Computed values

| Crystal | Symmetry | Case | Method | Remark | Electron affinity (EA) [eV] | measured |
|---|---|---|---|---|---|---|
| rhenium ditelluride (ReTe2) | - | two-dimensional crystal | TASK | - | 3.35 | - |
| Ga3In5Te4Se4 | Cm, #8 | two-dimensional crystal, 1L nanosheet | r2SCAN+D3(BJ)-ATM | doubtful | 4.17 | - |
| (010)-oriented Cd3O2S surface | Cc, #9 | 5.7 Å thick | HSE06 | - | 4.23 | - |
| (110)-oriented BiAg2SbSe4 surface | Imma, #74 | 14.3 Å thick | HSE12s | - | 3.77 | - |
| (100)-oriented stannite CdCu2SiTe4 surface | - | 15.2 Å thick | rVV10 | - | 4.68 | - |
| ordered PtSe1.5Te0.5 | C2/m, #12 | two-dimensional crystal, 1L nanosheet | r2SCAN+rVV10 | - | 4.36 | - |
| (11-20)-oriented PdCsO6I surface | P312, #149 | 10.3 Å thick | rev-vdW-DF2 | - | 5.57 | - |
| (11-20)-oriented SrHOI surface | P63mc, #186 | 10.5 Å thick | HSE06 | - | 1.72 | - |
| (001)-oriented MoScO4F surface | C2/m, #12 | 14.8 Å thick | PBEsol | - | 5.19 | - |
| (11-20)-oriented Sc2GeTe surface | R3m, #160 | 5.9 Å thick | r2SCAN | - | 3.84 | - |
| tin disulfide (SnS2) | R-3m, #166 | two-dimensional crystal, 1L nanosheet | LDA | - | 5.47 | SnS2 (P-3m1): electron affinity = 4.16 eV (single crystal, 300 K, slight surface contamination, possible band bending, XPS and IPES) |
| cesium sodium fluoride CsNa2F3 | Immm, #71 | (010) facet, 4.6 Å thick | LDA | - | 1.37 | - |
| yttrium silver selenide YAgSe2 | P-421m, #113 | (100) facet, 6.6 Å thick | TASK | - | 3.12 | - |
| scandium copper tin sulfide ScCuSnS3 | Cmc21, #36 | (110) facet, 10.8 Å thick | TM | - | 3.67 | - |
| copper germanium sulfide (Cu2GeS3) | Imm2, #44 | (010) facet, 22.1 Å thick | HSE06 | - | 4.61 | - |
| (101)-oriented OsK2O2Cl4 surface | I4/mmm, #139 | 16.3 Å thick | HSE06 | - | 3.82 | - |
| cesium manganese indium chloride CsMnInCl6 | P312, #149 | (11-20) facet, 9.8 Å thick | PBEsol | - | 4.14 | - |
| strontium zinc oxide (SrZnO2) | R-3m, #166 | (11-20) facet, 3.8 Å thick | LDA | - | 2.75 | - |
| protactinium tetrachloride (PaCl4) | I41/amd, #141 | (001) facet, 9.4 Å thick | HSE06 | - | 3.98 | - |
| Pb3Sn2SSe4 | I4/mmm | (100) surface, 8.5 Å film | optB88-vdW | - | 3.72 | - |
| sodium indium oxide Na5InO4 | Pmmn, #59 | (010) facet, 7.6 Å thick | r2SCAN+D4 | - | 1.90 | - |
| (10-10)-oriented wurtzite lithium bromide surface | - | 3.6 Å thick | PBEsol+D3 | - | 1.94 | - |
| (010)-oriented La2OS2 surface | Cmc21, #36 | 15.3 Å thick | r2SCAN | - | 2.54 | - |
| CaScCuSe3 | P21/m | (001) surface, 16.9 Å film | optB88-vdW | - | 4.46 | - |